1. SiHF₂* → SiF₂* + H* on the Ni/Si-terminated NiSi(010) surface (lattice parameters b < a < c): rev-vdW-DF2 (remark: not checked against measurements) reaction energy (each species adsorbed separately) -0.39 eV
2. SiCl(CH₃)₃(ads) → Si(CH₃)₃(ads) + Cl(ads) on the Co(0001) surface: RPBE//rev-vdW-DF2 (remark: not checked against measurements) reaction energy (each species adsorbed separately) -0.26 eV